First-principles data

## NiAgIn [P3m1, No. 156], (11-20) slab, 8.9 Å thick film
r2SCAN meta-GGA results
density of states within about 0.2 eV of the Fermi energy: 0.487 states/eV per atom

## TlGaSeTe [P6_3mc, No. 186], 2D form, 2-layer stack
r²SCAN+rVV10 results
density of states within about 0.2 eV of the Fermi energy: 0.064 states/eV per atom

## θ-TaN
WC results
density of states within about 0.2 eV of the Fermi energy: 0.036 states/eV per atom

## 1T-FeI2, 2D form, 2-layer stack
rVV10 results
density of states within about 0.2 eV of the Fermi energy: 1.140 states/eV per atom
spin polarization P close to the Fermi level: -97.51 %
largest single-site spin moment (m_max): 3.382 μB

## GeSe2 [P-3m1], sheet, 4 layers
PBE+D3(BJ) results
density of states within about 0.2 eV of the Fermi energy: 0.272 states/eV per atom

## TaB, film with its surfaces parallel to the (001) planes, roughly 8 Å in thickness, outermost Ta sites occupied by W
r2SCAN meta-GGA results
density of states within about 0.2 eV of the Fermi energy: 0.487 states/eV per atom

## α-Ca
SCAN results
density of states within about 0.2 eV of the Fermi energy: 1.146 states/eV per atom

## C54 TiSi2 [Fddd, No. 70], (0 0 1) slab, 8.6 Å thick film
DFT (PBE) results
density of states within about 0.2 eV of the Fermi energy: 0.813 states/eV per atom

## δ′-NbN [P6_3/mmc, No. 194], (10-10) slab, 12.9 Å thick film
DFT-LDA results
density of states within about 0.2 eV of the Fermi energy: 0.473 states/eV per atom

## MnFe5 [C2/m, No. 12], (1 0 0) slab, 10.2 Å thick film
DFT (PBEsol) results
density of states within about 0.2 eV of the Fermi energy: 1.162 states/eV per atom
spin polarization P close to the Fermi level: 30.69 %
largest single-site spin moment (m_max): 2.450 μB

## CoNiCu [P3m1, No. 156], (11-20) slab, 3.7 Å thick film
DFT (PBEsol) results
density of states within about 0.2 eV of the Fermi energy: 1.308 states/eV per atom
spin polarization P close to the Fermi level: -73.96 %
largest single-site spin moment (m_max): 1.891 μB

## Y2Ni2Ge [Immm, No. 71]
r2SCAN meta-GGA results
density of states within about 0.2 eV of the Fermi energy: 0.668 states/eV per atom

## YCI [C2/m, No. 12]
DFT-LDA results
density of states within about 0.2 eV of the Fermi energy: 0.260 states/eV per atom

## ThPd2H2 [P6/mmm, No. 191], (11-20) slab, 4.6 Å thick film
r2SCAN meta-GGA results
density of states within about 0.2 eV of the Fermi energy: 0.443 states/eV per atom

## Mn3Ge [Pm-3m, No. 221], (1 1 1) slab, 8.3 Å thick film
DFT (PBEsol) results
remark: doubtful
density of states within about 0.2 eV of the Fermi energy: 1.276 states/eV per atom
spin polarization P close to the Fermi level: 9.99 %

## NiZnSn2 [P-3m1, No. 164], (10-10) slab, 7.3 Å thick film
DFT (PBE) results
density of states within about 0.2 eV of the Fermi energy: 0.666 states/eV per atom